Task: estimate the DFT-PBEsol result for a (110) film of VRu (about 13 Å thick, with Pt for the outermost Ru).
Answer: near-Fermi-level density of states (DOS, window half-width ≈ 0.2 eV) 1.086 states/eV per atom

Task: estimate the optB88-vdW result for a (110)-oriented La<sub>2</sub>RuPd surface in Fm-3m, #225 (12.6 Å film).
Answer: workfunction 3.29 eV